Computed values

formula  system  method  remark  quadrupole coupling C_Q of ¹⁷O [MHz]  field-gradient asymmetry η
amorphous InGaZnO₄ quenched at 3 K/ps  O atom (bonded to 2 In and 2 Ga; to 1 In and 2 Ga without the defect; 3.53 Å from the defect) at an O vacancy (charge +2; the missing O was bonded to 2 In, 1 Ga and 1 Zn; nearest metals In at 2.0 Å, Zn at 2.1 Å, Ga at 2.3 Å, In at 2.8 Å and In at 2.8 Å)  r2SCAN meta-GGA  such values missed their lab check; a learned potential made the glass; includes a lasting rearrangement of the glass  -2.40  0.53